Simulation summary

[r2SCAN] amorphous In-Zn oxide (In:Zn = 5:1), H atom (neighbours In at 1.82 Å (which has 5 O); nearest O at 2.61 and 2.76 Å) at an O vacancy holding one H (charge -1; as H on metal; the missing O was bonded to 3 In; nearest metals In at 1.7 Å, In at 1.9 Å, In at 2.3 Å, Zn at 3.0 Å and In at 3.8 Å) (remark: such values missed their lab check, which had only other elements; a learned potential made the glass; it may ionize in a larger cell; metals trap two of the electrons, and in HSE06 such forms are almost never as stable as charge +1): ²H quadrupole coupling constant C_Q = 0.043 MHz, EFG asymmetry parameter η = 0.04
[rev-vdW-DF2] the reaction Ru(chd)(CO)3* + O* → Ru(CO)3* + cyclo[CH(O)CH2CH2CHCHCH]* on Ru(10-11), chd: 1,3-cyclohexadiene (remark: this method missed its lab check; only an estimate, as no saddle converged): activation energy relative to the separately adsorbed reactants = 2.13 eV
[PBEsol on HSE06 geometries] amorphous HfO₂ on an amorphous InGaZn₄O₇ substrate, O vacancy with added 2 H (charge +4; 1.0 Å into the amorphous InGaZn4O7 from the interface; nearest its centre are In at 2.1 Å, H at 2.1 Å and O at 2.3 Å) in a stack (remark: atoms' shifts narrowly missed their lab check; one small model of the interface; includes a wider rearrangement of the stack; the passivant doesn't stay bonded at the defect): defect-induced O 1s core-level binding-energy shift without final-state effects, for an individual atom 3.4 Å from the defect centre = 1.22 eV, defect-induced Zn 2p core-level binding-energy shift without final-state effects, for an individual atom 4.1 Å from the defect centre = 0.93 eV, defect-induced O 1s core-level binding-energy shift without final-state effects, for an individual atom 4.4 Å from the defect centre = 0.52 eV, defect-induced O 1s core-level binding-energy shift without final-state effects, for an individual atom 4.5 Å from the defect centre = 0.58 eV, defect-induced Hf 4f core-level binding-energy shift without final-state effects, for an individual atom 4.6 Å from the defect centre = 0.52 eV, defect-induced In 3d core-level binding-energy shift without final-state effects, for an individual atom 4.7 Å from the defect centre = 0.67 eV
[HSE06-D3(BJ)] (0001) face of beta-Si₃N₄ carrying 6.0 OH sites and 6.0 NH sites per nm², band of the antisymmetric Si-N stretch of NH bonded to two Si (mixed with the bend of OH bonded to Si; one mode per cell) at the reacting site after the step O-H* + HfCl4 → O-HfCl3* + HCl, computational cell 1.5 nm² in area (remark: not checked against measurements; the product may have lower forms): infrared intensity per cell for polarization perpendicular to the surface = 5.2 km/mol
[HISS] O vacancy with added H and OH near the interface of nitrided SiO2 on the polar faces of 4H-SiC, nitrided a-SiO₂ on 4H-SiC(0001), Si face, interface 1, 0.9 Å into the SiO₂ (remark: one site in one model; shallow levels aren't counted; a lower structure may be missing): stable charge state at the VBM of 4H-SiC = 2 e, q at E_F = E_CBM (4H-SiC) = 0.00 e
[HSE06] BiSbTe3 (P2/m), Pt on Sb's site, an ordered alloy: r_min(Pt–Te), charge state q = +1 = 2.71 Å, Δr(Pt) from the lattice site, q = +1 = 0.28 Å, r_min(Pt–Te), charge state q = -1 = 2.65 Å, Δr(Pt) from the lattice site, q = -1 = 0.28 Å
[r²SCAN on HSE06 geometries] rutile GeO₂ (P4₂/mnm), Ge-site vacancy adjacent to substitutional Si on the Ge site, charge -3, spin 1/2, about C1 symmetry, nucleus: Ge with 6 O at 1.85 to 1.96 Å, 3.66 Å from the atom with the most spin: nuclear quadrupole coupling constant C_Q of ⁷³Ge = -23.9 MHz, ∫(ρ↑ − ρ↓) dV over the atom's Voronoi cell = -0.001 electrons
[r²SCAN+rVV10] hydroxylated monoclinic HfO2(-111), with 2.3 terminal OH, 2.3 bridging OH and 2.3 H2O per nm², O atom (bonded to C, and to Hf of the surface) of intact adsorbed Mo(CO)6, coverage 0.76 per nm²: r(O-C) = 1.15 Å, distance from adsorbate O to the bonded surface Hf atom = 2.58 Å, Δz above the uppermost heavy atom of the adsorbate-free surface = 0.5 Å
[ωB97M-V/SMD//B3LYP-D4 with no outer waters] [Cu(NH₃)(H₂O)₅]3+ cation in aqueous media, octahedral, S = 1: IAO net charge q(Cu) = 1.74 e, intrinsic atomic orbital charge on the ammonia ligand = 0.40 e, mean IAO partial charge on the H₂O ligands = 0.17 e, IAO partial charge of the most positively charged hydrogen atom = 0.457 e, spin population at the Cu center = 1.07
[PBEsol at r²SCAN's lattice] α-SnO (P4/nmm), In on Sn's site next to N on O's site, charge -1, Cs symmetry, local vibrational mode: the highest of 2 (remark: its lab check passed, but had no case like this): harmonic vibrational frequency = 560 cm-1
[G0W0@ωB97X-D3(BJ)//ωB97X-D3(BJ)] gaseous Si(CH2Ph)Cl3, name: (benzyl)trichlorosilane: binding energy of occupied level 13, counted from the highest, with levels of like energy grouped = 14.8 eV, binding energy of occupied level 14, counted from the highest, with levels of like energy grouped = 15.9 eV, binding energy of occupied level 15, counted from the highest, with levels of like energy grouped = 17.2 eV, binding energy of occupied level 16, counted from the highest, with levels of like energy grouped = 17.6 eV, binding energy of occupied level 17, counted from the highest, with levels of like energy grouped = 19.3 eV, binding energy of occupied level 18, counted from the highest, with levels of like energy grouped = 19.9 eV
[PBEsol] non-polar orthorhombic (Pbcn) Hf0.5Zr0.5O2 with La on 3.12% of the cation sites and F on 1.56% of the anion sites, stress-free, one quasi-random Zr16Hf15LaO63F cell (remark: not checked against measurements): total energy relative to the ferroelectric orthorhombic phase (Pca21) = 79.3 meV per formula unit